| formula | space group | system | method | remark | result | experiment |
|---|---|---|---|---|---|---|
| InAl5P6 | Cm | - | HSE06@PBE | - | calculated band gap 2.45 eV | - |
| SiO2 | P6222 | +1% uniaxial strain along [0001] | r2SCAN | - | lattice constant a 5.041 Å; lattice constant c 5.600 Å; density 2.429 g/cm³; mean distance to the nearest neighbour 1.610 Å; shortest distance from O to its first shell of neighbours 1.610 Å; longest distance from O to its first shell of neighbours 1.610 Å | unstrained SiO2 (β-quartz, P6222): a = 5.01, c = 5.446 Å, density = 2533 kg/m³ (high-temperature phase) |
| CoPt₃Ge₄ | Pm | +0.8% biaxial strain in the (010) plane | PBE | - | density of states within about 0.2 eV of the Fermi level 0.367 states/eV per atom; energy relative to the unstrained cell 1.074 meV/atom; mean in-plane stress, positive in tension 1.350 GPa | - |
| ScInGa₂Al₂N₆ | Cm | +1% biaxial strain in the (100) plane | r2SCAN | - | longest distance from Ga to its first shell of neighbours 2.030 Å; strain normal to the (100) plane -0.845 % | - |
| AlB₅As₆ | Amm2 | - | rev-vdW-DF2 | - | formation energy 0.47 eV/atom | - |
| Al4Se3S | P3m1 | - | PBE+D3(BJ) | - | lowest optical phonon at the zone centre (negative if imaginary) 21.93 cm⁻¹; mean electronic relative permittivity 6.547 | - |
| GeSi₂ | C2/c | -3.6% biaxial strain in the (001) plane | PBE | doubtful: the gap is so narrow that the bands may be inverted | mean electron effective mass 0.25 m_e | - |
| W₄Ni₂B | Fd-3m | - | PBE | - | largest spin moment on one atom 0.000 μB | - |
| Cs2VPbBr6 | Fm-3m | - | revPBE | - | volume 37.3 Å³/atom | - |
| In2PAs | Cm | +2% uniaxial strain along [100] | MACE-MPA-0 (machine-learned potential) | - | volume 28.3 Å³/atom | - |
| Ti₂RhAl₃ | Pmm2 | - | r2SCAN | - | calculated band gap 0.00 eV | - |
| HZO | I-4m2 | - | SevenNet-0+D3(BJ) (machine-learned potential) | - | volume 14.4 Å³/atom | - |
| zinc-blende GaAs | F-43m | +4.5% uniaxial strain along [110] | GFN1-xTB (tight binding) | - | lowest optical phonon at the zone centre (negative if imaginary) 192.5 cm⁻¹ | - |
| Pb₂HfSnO₆ | I4mm | at 6 GPa | PET-MAD-S 1.6 (machine-learned potential) | - | volume 13.5 Å³/atom | - |
| KLaTe2 | R-3m | +3% uniaxial strain along [1-100] | revPBE | - | calculated smallest direct gap 2.211 eV | - |
| TiMoS₄ | P-6m2 | +3% biaxial strain in the (0001) plane | PBE+D3(BJ) | - | volume 18.6 Å³/atom | - |
| chromium vanadate | Cmmm | - | PBE | - | longest distance from O to its first shell of neighbours 1.947 Å | - |
| Co3Ge2 | P-6m2 | +1.5% uniaxial strain along [0001] | PBEsol | - | density of states within about 0.2 eV of the Fermi level 0.988 states/eV per atom; spin polarisation near the Fermi level -34.78 %; largest spin moment on one atom 0.797 μB; energy relative to the unstrained cell 2.761 meV/atom; uniaxial stress, positive in tension 4.504 GPa | - |
| FeNiB | Ima2 | - | LDA (VWN) | - | net magnetic moment 0.63 μB/atom | - |
| Sn₃GeO₄ | C2/m | at 3 GPa | PBE0@PBE | - | calculated band gap 2.82 eV | - |
| AgSc₂S₄ | I4/mmm | - | PET-OMat-S (machine-learned potential) | - | formation energy -0.75 eV/atom | - |
| TaPO | P2₁/c | - | MACE-MPA-0 (machine-learned potential) | - | volume 14.4 Å³/atom | - |
| delta-gallium selenide | P6₃mc | - | PBE+D3(BJ) | - | formation energy -0.57 eV/atom | GaSe (phase not stated): formation enthalpy = -0.8354 eV/atom |
| LaRhGe₃ | I4mm | +2.4% biaxial strain in the (110) plane | r2SCAN | - | density of states within about 0.2 eV of the Fermi level 0.298 states/eV per atom; energy relative to the unstrained cell 12.55 meV/atom; mean in-plane stress, positive in tension 4.130 GPa | - |